DFT results

r²SCAN+D3(BJ) run on cubic cesium hexachlororuthenate(IV) (Fm-3m, No. 225), (110) slab, t_film = 10.7 Å (remark: doubtful: it includes the strain energy of another functional's geometry) finished: surface energy γ = 0.16 J/m^2
r²SCAN+D3(BJ) run on rhombohedral SnZnS3 (R-3, No. 148) finished: me* = 0.18 m₀
hybrid DFT (HSE06) run on tetragonal rubidium perrhenate (I41/a, No. 88) finished: E_f = -1.87 eV atom⁻¹ [experiment: formation enthalpy -256.9 kcal/mol (298 K)]
DFT (r2SCAN) run on trigonal Nb2SrBa3O9 (P-3m1, No. 164), Re_Nb defect, with 25% rhenium finished: total spin moment ms of the cell = 2 μ_B
hybrid DFT (HSE06) run on Cd5Zn3S7Se (P3m1) finished: calculated widest band gap in the vicinity of the Fermi level = 1.710 eV, calculated gap between the highest occupied and lowest unoccupied levels = 1.710 eV
PET-MAD-S 1.6 (machine-learned potential) run on Y5Si3 (P63/mcm), Ga substituting for Si, 1 in 12 finished: substitution energy = 0.48 eV
MS2 run on tetragonal AuAgCs10O4Te2 (I4/mmm, No. 139) (remark: doubtful: it includes the strain energy of another functional's geometry) finished: ΔE_mix vs. P4/mmm Cs5AgO2Te and P4/mmm Cs5AuO2Te = 0.189 meV atom⁻¹
HSEsol run on Nb2RhCo2 (P4/mbm), (100) surface, 10.1 Å film finished: calculated electronic band gap = 0.00 eV
DFT (r2SCAN) run on tetragonal Zn2RuSc2(101) surface (I4/mmm, No. 139), t_film = 9.4 Å finished: E_vac − EF = 3.21 eV
DFT (PBEsol) run on monoclinic Ga2SSe2(010) surface (Cm, No. 8), t_film = 7.5 Å finished: ionization energy = 5.96 eV
hybrid DFT (HSE06) run on tetragonal CuPd2Fe (I4/mmm, No. 139) (remark: doubtful: the cells may be in different spin or electronic states, so their differences needn't come from the stated change) finished: magnetization M = 1.03 μB per atom
BEEF-vdW run on orthorhombic Pt2Sr2SbAs3 (Amm2, No. 38) finished: near-Fermi-level density of states (DOS, window half-width ≈ 0.4 eV) = 0.338 states/eV per atom